Task: estimate the DFT-HSE06 result for V substituting for Cr in C15 NbCr2 (Fd-3m) (1 in 16).
Answer: substitution energy -1.5 eV

Q: What does r²SCAN+SOC give for Ga substituting for Si (3-fold site) in La2CuSi2 (C2/m) (1 in 12) (remark: doubtful: it includes the strain energy of another functional's geometry)?
A: The substitution energy is 0.4 eV.

Q: What does DFT (LDA) give for substitutional Co on the Ir site in tetragonal Ba3Ir4Ge4 (I-42m) (sublattice concentration 1/12) (remark: doubtful: it includes the strain energy of another functional's geometry)?
A: The substitution energy is 0.6 eV.

Task: estimate the DFT-PBEsol result for substitutional Ge on the In site in wolframite-type indium vanadate (sublattice concentration 1/4).
Answer: substitution energy 0.6 eV

Task: estimate the DFT-r2SCAN result for substitutional Al on the Fe site in tetragonal Ba3Fe2SnO9 (P4/mmm) (sublattice concentration 1/4).
Answer: substitution energy -2.9 eV

Q: What does DFT-r2SCAN give for substitutional S on the N site (site 3 of 3) in orthorhombic Mg2GaPN4 (Pmn21) (sublattice concentration 1/16) (remark: doubtful)?
A: The substitution energy is 2.6 eV.

Q: What does PET-MAD-S 1.6 (machine-learned potential) give for substitutional Bi on the W site (site 1 of 3) in monoclinic Ta3W3Mo (Cm) (sublattice concentration 1/12)?
A: The substitution energy is 2.8 eV.

Task: estimate the DFT-r2SCAN result for substitutional B on the Te site (site 2 of 2) in hexagonal scandium monotelluride (P63/mmc) (sublattice concentration 1/16) (remark: doubtful).
Answer: substitution energy 2.1 eV